Simulation summary

When cubic SZO [#221] is calculated with WC, the conduction-band effective mass is 0.48 m_0.